Computed values

formula; symmetry; system; functional; remark; result; measured
as-grown diamond (C) with 10^17.4 cm⁻³ B doping (growth temperature 975 °C); -; -; r2SCAN; in holes, at the solubility limit; log10 of the doping limit per cm³ 17.76; -
YSBr; Pmmn; -; rev-vdW-DF2; -; density 3.80 g/cm³; density 3.79 g/cm³ (FeOCl type, X-ray density)
CaCl2SeSr; #156; -; r2SCAN+rVV10; -; "density 3.30 g/cm³; energy above competing phases 74 meV/atom; cohesive energy 4.52 eV/atom"; -
F6NaV; #148; -; GW (G0W0 from r2SCAN); -; theoretical band gap 7.08 eV; -
GaAs, doped with 10^19.49 cm⁻³ Be, grown at 1000 °C with anion share 0.5 and 10^−1 bar of hydrogen, annealed at 475 °C; -; -; HSE (33% exact exchange) defect energies in mass action; -; "log10 of the holes per cm³ 19.49; log10 of the compensating charge per cm³ 15.37; log10 of the solubility per cm³ 20.30; supersaturation -0.418 eV"; -
BN: monolayer hexagonal BN with 1 C and 1 O added, and 3 B removed, structure b1adc7; -; -; PBEsol; -; energy from the start 2.90 eV; -
SrB4O7; Pmn21; neutral B vacancy, B-rich; r²SCAN; -; defect formation energy 9.70 eV; -
ordered In0.5Al0.5F2; #15; -; r2SCAN+rVV10; -; "density 4.61 g/cm³; energy above competing phases 22 meV/atom; cohesive energy 4.87 eV/atom"; -